DFT results

Compound; Symmetry; Case; Method; Remark; Substitution energy [eV]
Hf3TiO8; Pm; La substituting for Hf (site 3 of 3), 1 in 12; SevenNet-l3i5 (machine-learned potential); -; 1.30
SrPdPt2O6; Cmmm; Ni substituting for Pd, 1 in 4; DFT-r2SCAN; -; -0.39
CdZn₅O₆; Pm, No. 6; Y substituting for Zn (site 4 of 5), 1/10 substitution; DFT-r2SCAN; -; -3.47
MgLa2Pd3As4; P-4m2; Cd substituting for Mg, 1 in 4; OFR2; doubtful: it includes the strain energy of another functional's geometry; 0.95
chalcopyrite AgInTe₂; -; Se substituting for Te, 1/16 substitution; PET-OMAD-S+D3(BJ) (machine-learned potential); -; -0.30
Fe₁₁Co₂Pt₂Ni; Pmm2, No. 25; W substituting for Fe (site 5 of 7), 1/22 substitution; mBEEF; doubtful: it includes the strain energy of another functional's geometry; 1.16
CsCl-type RuSi; -; Cr substituting for Ru, 1/16 substitution; LAK; doubtful: it includes the strain energy of another functional's geometry; 1.62
CdIn₂Se₄; I4₁/amd, No. 141; Sn substituting for In, 1/8 substitution; PET-OMat-S (machine-learned potential); -; 0.63
ScIn3S6; R3; Sb substituting for S (site 2 of 2), 1 in 18; DFT-HSE06; doubtful: it includes the strain energy of another functional's geometry; 2.76
FrTl₃I₄; Cmmm, No. 65; Pb substituting for Tl (site 1 of 2), 1/12 substitution; vdW-DF2; doubtful: it includes the strain energy of another functional's geometry; 1.57
NbMo₂Si₆; C222, No. 21; Hf substituting for Mo, 1/8 substitution; DFT-PBEsol; -; 0.07
In₂GaPAs₂; P1, No. 1; S substituting for P, 1/6 substitution; DFT-PBEsol; doubtful; -0.03
RhHg₂; P4/mmm, No. 123; Zn substituting for Hg, 1/16 substitution; MACE-MPA-0 (machine-learned potential); -; -0.32
SrAu2Ga; P63/mmc; Pt substituting for Au, 1 in 16; MACE-MPA-0 (machine-learned potential); -; -0.50
Cr3Ge; Pm-3n; Fe substituting for Ge, 1 in 8; SevenNet-l3i5 (machine-learned potential); -; 0.86
Pt₇NiSi₈; Pm, No. 6; Au substituting for Pt (site 7 of 7), 1/14 substitution; PET-OMat-S (machine-learned potential); -; 1.81